DFT (r2SCAN) predicts that AuGeSe [Pca21] has an average Bader volume per Au atom of 22.1 Å3, an average Bader volume per Ge atom of 17.3 Å3 and an average Bader volume per Se atom of 23.9 Å3.
DFT (r2SCAN) predicts that Mo3Te4 [#148] has an average Bader volume per Mo atom of 15.3 Å3 and an average Bader volume per Te atom of 34.8 Å3.
DFT (r2SCAN) gives Sc8As4Se3 [#12] an average Bader volume per Sc atom of 13.4 Å3, an average Bader volume per As atom of 30.8 Å3 and an average Bader volume per Se atom of 29.8 Å3.
DFT (r2SCAN) gives MgRh3 [#139] an average Bader volume per Mg atom of 4.9 Å3 and an average Bader volume per Rh atom of 17.2 Å3.
DFT (r2SCAN) gives Ti6FeCo5 [Cmmm] an average Bader volume per Ti atom of 9.9 Å3, an average Bader volume per Fe atom of 16.8 Å3 and an average Bader volume per Co atom of 16.7 Å3.
r²SCAN+rVV10 predicts that SbTeSe4 [#10] has an average Bader volume per Sb atom of 20.2 Å3, an average Bader volume per Te atom of 21.8 Å3 and an average Bader volume per Se atom of 30.0 Å3.
r²SCAN+rVV10 gives Ti2SbSe2 [#166] an average Bader volume per Ti atom of 10.8 Å3, an average Bader volume per Sb atom of 30.2 Å3 and an average Bader volume per Se atom of 29.8 Å3.
DFT (r2SCAN) predicts that Ba5Pb3 [#140] has an average Bader volume per Ba atom of 36.3 Å3 and an average Bader volume per Pb atom of 60.5 Å3.